DFT results

According to DFT (r2SCAN), Lu,Nb-codoped polar orthorhombic Hf0.5Zr0.5O2 (Pca2₁) with 12.5% Lu and 12.5% Nb on the cation sites (fully relaxed Hf12Zr12Lu4Nb4O64 supercell, one special quasi-random structure) (remark: not checked against measurements) has a calculated band gap (counting any defect levels) of 3.41 eV.